Compound	Space group	System	Functional	Remark	Result
OH/H co-terminated Si(100)-(2×1), one of each per dimer, OH aligned on one side of the row	-	recoil ejection of H from the surface, hydrogen at a depth of 0.64 Å from the slab's highest atom, attached through 1 H–Si bond, recoiling perpendicularly outward, 0 K, 1.18 nm² cell	r²SCAN molecular dynamics	this method missed its lab check on differences between elements' cohesive energies	recoil ejection threshold 3.60 eV; threshold recoil energy as a multiple of the removal energy without relaxation 1.03
short-circuited Cu/PbTiO₃/Cu heterostructure (tetragonal P4mm film, all layers (001)-oriented)	-	monodomain ferroelectric of 16 cation planes, TiO₂ facing the bottom electrode and PbO the top, fcc Cu epitaxially strained to it, atomically sharp interfaces, up-polarized after the down state reversed spontaneously	LDA on r²SCAN+rVV10 geometries	not checked against measurements; the electrode is strained by up to 8.7%; a band edge is near the Fermi level in r2SCAN+rVV10, so carriers may spill into the film	internal electric field along the film normal (positive along the polarization) -2.1 MV/cm
a free-standing (0001) film of 10 cation layers cut from wurtzite (P63mc) ZnO	-	2×2 cell, with 1 × (O²⁻ added on the positive face and O²⁻ taken off on the negative face) per 36 Å² cell	r²SCAN on r²SCAN+rVV10 geometries	not checked against measurements; the relaxation didn't fully converge; unsure, as the film's gap is nearly or fully closed in r2SCAN+rVV10	γ_surf (mean of both faces) 1.6 J m-2; relative energy (bulk P63mc wurtzite taken as zero) 179.2 meV per cation; surface charge-pair formation energy E_f with respect to the clean film (per pair, negative when favoured) -1.893 eV; vacuum level step across the film (positive-polarization side minus negative-polarization side) 0.32 eV
gas-phase oxidative addition Ru(CH3)Cp(CO) + CH4 → RuH(CH3)2Cp(CO)	-	-	PW6B95-D3(BJ)//ωB97X-D3(BJ)	the same calculation in ωB97M-V missed its lab check on activation energies; one step's saddle wasn't found in DFT	ΔH_TS (298 K, singlet, step 2 of 2, vs. separated reactants) 21.1 kJ mol⁻¹
Mg monomer on bare MgO(100)	-	adsorption only, no surface reaction	rev-vdW-DF2	the same calculation in r2SCAN+rVV10 missed its lab check	single-atom adsorption strength relative to the gas-phase atom (higher = more strongly bound) 0.37 eV
short-circuited V/PbZr₀.₅Ti₀.₅O₃/V heterostructure (tetragonal P4mm film, all layers (001)-oriented)	-	16 cation planes thick, ending in (Zr,Ti)O2 below and PbO above, ordered alloy, bcc V strained to fit the film, single domain, polarized toward the top interface	r²SCAN+rVV10	not checked against measurements; the electrode is strained by up to 5.3%; a band edge is near the Fermi level in r2SCAN+rVV10, so carriers may spill into the film	zero-field out-of-plane polarisation of the structure at the centre of the film 88.4 μC/cm²; electric displacement field at the center of the film 89.2 μC/cm²
monoclinic Ga₂O₃	-	Va_{Ga}-Hᵢ pair, 4-coordinate Ga site, mean Ga–O bond length 1.84 Å, spin-only moments 2 μB (charge 0) and 1 μB (charge -1), charge 0 in a higher-lying local minimum	HSE06 hybrid DFT	one charge is never the lowest (negative U); the spin is unsure; the carrier changes its orbital on the way; the host also self-traps holes; from an extrapolated curve; such barriers missed their lab check, and real ones can be far lower	classical hole trapping barrier from configuration-coordinate potential energy curves, defect charge -1 before capture 0.00 eV
clean GaP(110)	-	reaction NH3(g) → NH2* + H* (dissociative adsorption; NH2 goes to the Ga atom and H to the P atom) at two bonded surface atoms (bare Ga and bare P), 1.25 nm² cell	r²SCAN+rVV10	not checked against measurements	ΔE_ads of the pre-reaction complex (negative when bound) -1.46 eV; ΔE_rxn (separated reactants → product) -0.51 eV
clean Mo(110)	-	surface Mo atom (bonded to H and 10 Mo; level with the adsorbate-free surface's top heavy atom) beside reacted W(NtBu)2(NMe2)2 (split into C10H24N3W (on Mo) and C2H6N (on Mo)), at a coverage of 0.65/nm²	RPBE ΔSCF on r²SCAN+rVV10 geometries	its lab check passed, but had no case like this; other products may be lower	Mo 3d5/2 binding energy (referenced to the Fermi level, calibrated to one measured line) 227.69 eV; E_B(Mo 3d5/2) − E_B(substrate Mo 3d5/2) -0.21 eV
the gas-phase dissociation Rh(iPr-amd)(C2H4)⁻ → Rh(iPr-amd)⁻ + C2H4	-	iPr-amd: N,N'-diisopropylacetamidinato	ωB97M-V//ωB97X-D3(BJ)	not checked against measurements; a ground state's spin is unsure	dissociation energy D_0 2.43 eV
A-type La₂O₃	-	Ge_{La}-Va_{O} pair, charge 0, spin 1/2, on the O site with 4 La at a mean 2.39 Å, about Cs symmetry, nucleus: La with 7 O at 2.40 to 2.74 Å, 5.59 Å from the atom with the most spin	r²SCAN on HSE06 geometries	this charge is never the stable one; the isotropic part lacks core polarization	¹³⁹La isotropic hyperfine coupling constant 11.9 MHz; anisotropic ¹³⁹La hyperfine coupling constant b (A∥ = a + 2b) 1.20 MHz
clean monoclinic ZrO₂(1̄11) surface	-	surface O atom (bonded to 2 Zr, and to Si of the adsorbate; 0.1 Å above the adsorbate-free surface's top heavy atom) beside reacted SiMe2Cl2 (split into C2H6ClSi (on O and Zr) and Cl (on Zr)), at a coverage of 0.75/nm²	r²SCAN on r²SCAN+rVV10 geometries	other products may be lower	ground-state Bader charge of O -1.51 e; Bader atomic charge q(O) in the core-hole final state, hole charge counted -0.90 e
the third transition state in the aqueous cleavage of the Si-O bond of SiF3-OSi(OH)3 (a cluster model of SiO2) by acid hydrolysis with H3O⁺	-	6 further explicit waters, etchant at 1 mol/L, associative path; at this point: Si-O breaks	B3LYP-D4/C-PCM	-	Si–O(leaving group) distance 2.162 Å; magnitude of the imaginary wavenumber 110 1/cm
amorphous oxide with a metal composition of In:Ga:Zn = 1:4:1	-	In atom (bonded to 6 O; 3.64 Å from the defect) at an O vacancy (charge +2; the missing O was bonded to 2 Ga and 1 Zn; nearest metals Zn at 2.0 Å, Ga at 2.4 Å, Ga at 3.0 Å, Zn at 3.5 Å and In at 3.6 Å)	r2SCAN meta-GGA	not checked against measurements; a learned potential made the glass; without the cell's charged background, about 0.2 eV higher per unit of positive charge; with the core hole its sign may differ	In 1s XPS binding energy shift (initial-state approximation) referenced to the mean of all In sites in the defect-free film -0.30 eV; initial-state In 1s core-level binding energy shift relative to the same atom in the defect-free structure 0.02 eV
amorphous Si3N4 with 4.3 NH2 and 4.3 NH per nm²	-	gain peak (mostly the bend of NH bonded to two Si) in the infrared difference spectrum (after less before, reacting groups only, field normal to the surface, 20 cm-1 line width) of the step N-H* + Hf(NMe2)4 → N-Hf(NMe2)3* + HNMe2, 1.2 nm² cell	r²SCAN+rVV10	such values missed their lab check in r2SCAN+rVV10; one small patch, and a learned potential made the glass; the product may have lower forms	band position (harmonic approximation) 1097 1/cm
orthorhombic Si₂Ti	Fddd	free-standing (111) slab, 1.24 nm thick,, axes labelled so that a is shortest and c longest, 20-layer slab, both surfaces Si-terminated, cut plane 0.28 Å above the next Si layer, 4.4 F atoms/nm² in an ordered overlayer on the upper surface, T = 300 K, transport along [101̄]	PBEsol on rescaled r²SCAN geometries	not checked against measurements	conductance per unit width in the ballistic limit (Fermi energy shifted by -0.2 eV) 6.03 G₀/nm; conductance per unit width in the ballistic limit (Fermi energy shifted by -0.1 eV) 5.84 G₀/nm; conductance per unit width in the ballistic limit (Fermi energy shifted by +0.1 eV) 5.80 G₀/nm; conductance per unit width in the ballistic limit (Fermi energy shifted by +0.2 eV) 5.71 G₀/nm
4H-CSi	-	B_{Si}-Ga_{Si} pair, 4H polytype, charge -1, spin 1/2, on the hexagonal site of Si and the hexagonal site of Si, about C1 symmetry, nucleus: Si with 4 C at 1.88 to 1.90 Å, 1.89 Å from the atom with the most spin	PBEsol on HSE06 geometries	the isotropic part lacks core polarization	isotropic hyperfine constant a(²⁹Si) 12.2 MHz; A_dip(²⁹Si) (A∥ = A_iso + 2A_dip) 0.06 MHz
wurtzite GaN	P63mc	Mn on Ga's site next to P on N's site, charge +2, C3v symmetry	RPBE at r²SCAN's lattice	-	bond length r(P–Mn) in the defect centre 2.127 Å
hydroxylated (110) face of rutile SnO₂ with 4.7 terminal OH and 4.7 bridging OH per nm²	-	reaction O-H* + SnMe(NMe2)3 → O-Sn(NMe2)3* + CH4 (first ligand exchange), 1.29 nm² simulation cell	RPBE//r²SCAN+rVV10	r2SCAN+rVV10 missed its lab check on barriers; a barrierless path may exist; a lower path may exist; sensitive to the slab's thickness	E_TS − E(separated reactants) 2.47 eV
argutite (GeO₂)	-	As_{Ge}-Hᵢ pair, charge +1, spin 1/2, about C1 symmetry, nucleus: O with 1 H at 0.99 Å, 2 Ge at 1.95 to 1.98 Å and 1 As at 2.21 Å, 2.21 Å from the atom with the most spin	HSE06 hybrid DFT	this charge is never the stable one	¹⁷O HFC principal value A_ii (lowest in magnitude) -65.3 MHz; intermediate-magnitude principal value of the ¹⁷O hyperfine tensor -65.4 MHz; ¹⁷O principal hyperfine coupling constant (largest in magnitude) -111 MHz; core correction A_1c to the ¹⁷O Fermi-contact hyperfine coupling 11.7 MHz
hydroxyl-covered anatase TiO₂(001) with a terminal OH density of 4.7 × 10¹⁴ cm⁻²	-	S atom (in CH3O3S; bonded to 3 O and C) of the adsorbed product of the step OH* + MeSO3H → O3SMe* + H2O, at a coverage of 0.78/nm²	HSE06 ΔSCF on r²SCAN+rVV10 geometries	not checked against measurements; the real surface's full reconstruction is left out; the product may have lower forms	S 2p3/2 BE shift relative to S coordinated to 3 O and one C in methanesulfonic acid (MSA) vapor -0.70 eV
reaction SiN(CH3)2* → N(CH3)2* + Si* on Ru/Si-terminated CsCl-type RuSi(110) precovered with 14.4 Si per nm²	-	periodic surface cell of 0.97 square nanometres	rev-vdW-DF2	not checked against measurements; the surface itself rearranges; an adsorbed state may be short-lived	reaction energy relative to isolated adsorbed species, without coadsorbate interactions 0.02 eV
isolated Mo adatom on Cu(111) with 25% Co in the top layer	-	-	transition-state theory on RPBE with PBEsol's prefactor	not checked against measurements; functionals disagree on its spin; the added element's arrangement is assumed; the prefactor is assumed, and may be tenfold off	rate per path of the adatom exchange mechanism with a surface-layer atom at 25 °C 0.00028 s⁻¹; rate per path of the adatom exchange mechanism with a surface-layer atom at 100 °C 0.47 s⁻¹; rate per path of the adatom exchange mechanism with a surface-layer atom at 250 °C 2300 s⁻¹; rate per path of the adatom exchange mechanism with a surface-layer atom at 400 °C 250000 s⁻¹
reaction HI* → H* + I* on Ru(0001) precovered with 2.9 tmm per nm²	-	1.02 nm² cell, tmm: trimethylenemethane	optB88-vdW//rev-vdW-DF2	not checked against measurements	reaction energy relative to isolated adsorbed species, without coadsorbate interactions -2.05 eV